Calculated properties

| Compound | Symmetry | System | Method | Remark | Result |
|---|---|---|---|---|---|
| Ti2AlC MAX phase | No. 194 | (0001)-oriented surface | r2SCAN | - | surface energy 2.16 J/m2 |
| Pd4P | No. 6 | (001)-oriented surface | r2SCAN | - | surface energy 1.39 J/m2 |
| Mn2Au2Te | No. 11 | - | r2SCAN+rVV10 | - | formation energy -0.33 eV/atom |
| Al3C | No. 164 | - | r2SCAN | - | volume 13.4 Å³/atom |
| RbAgNiF6 | No. 216 | (210)-oriented surface | r2SCAN+U | may be polar | surface energy 0.64 J/m2 |
| PdHf2O5 | No. 14 | - | r2SCAN | - | net magnetic moment 0.00 μB/atom |
| ZnGaAlO4 | No. 74 | - | r2SCAN | - | formation energy -2.45 eV/atom |
| FeScRuO5 | No. 10 | - | r2SCAN+U | - | net magnetic moment 0.00 μB/atom |
| VPd6Sb | No. 225 | double counting: fixed, bands: r2scan, kelvin: 600 | r2SCAN+DMFT at 600 K with a fixed double counting, paramagnetic | - | paramagnet's gap by DMFT 0.0 eV; largest instantaneous local moment along one axis by DMFT 2.70 μB |
| PdF4 | No. 148 | - | r2SCAN | - | formation energy -1.32 eV/atom |
| Y2NiSnSe6 | No. 12 | - | r2SCAN+rVV10 | - | largest atomic moment 1.40 μB; magnetisation 0.00 T; lead of parallel spins over the best other order -7 meV per magnetic atom |
| NiIr2O5 | No. 36 | - | r2SCAN+U | - | volume 10.4 Å³/atom |